Formula  Case  Method  Remark  Result
neutral Ta atom interacting with a neutral Hg atom in vacuum  lowest electronic state found, classical scattering by the repulsive part of the potential, by centre-of-mass energy  scalar-relativistic PBE0  not checked against measurements  momentum-transport cross section for collisions at 100 eV 5.66 Å²; momentum-transport cross section for collisions at 300 eV 3.73 Å²; momentum-transport cross section for collisions at 1000 eV 2.23 Å²; momentum-transport cross section for collisions at 3000 eV 1.31 Å²
neutral La atom interacting with a neutral Re atom in vacuum  lowest electronic state found, classical scattering by the repulsive part of the potential, by centre-of-mass energy  scalar-relativistic ωB97M-V  not checked against measurements  momentum-transport cross section for collisions at 100 eV 5.39 Å²; momentum-transport cross section for collisions at 300 eV 3.69 Å²; momentum-transport cross section for collisions at 1000 eV 2.19 Å²; momentum-transport cross section for collisions at 3000 eV 1.24 Å²
neutral Hf atom interacting with a neutral Tl atom in vacuum  lowest electronic state found, classical scattering by the repulsive part of the potential, by centre-of-mass energy  scalar-relativistic CCSD(T)  not checked against measurements; less sure, as one determinant describes the pair poorly  momentum-transport cross section for collisions at 100 eV 5.85 Å²; momentum-transport cross section for collisions at 300 eV 3.79 Å²